With r2SCAN+rVV10, we obtain for a substrate-free HfO2 film 8 cation layers thick, cut parallel to the (110) plane of the monoclinic P21/c crystal (at +3% biaxial strain, bare) (remark: the same calculation in HSE06 missed its lab check; the k-mesh can miss a band edge) an ionisation energy (from the bulk band edge, mean of both faces) of 6.14 eV.

Calculations on an unsupported 6-cation-layer (001) slab cleaved from ferroelectric o-ZrO2 (Pca21) (polar axis c, with 4 H2O taken up on each face and 1 × (H⁺ taken off on the positive face and H⁺ added on the negative face) per 27 Å² cell) with HSE06 on r2SCAN+rVV10 geometries (remark: not checked against measurements; some molecules are loosely bound and turn easily; sensitive to the arrangement of H; the k-mesh can miss a band edge) yield an ionisation energy (polarization's positive face) of 7.36 eV, an ionisation energy (polarization's negative face) of 7.48 eV, an electron affinity (polarization's positive face) of 1.85 eV, an electron affinity (polarization's negative face) of 1.96 eV and a calculated band gap (counting any surface states) of 5.52 eV.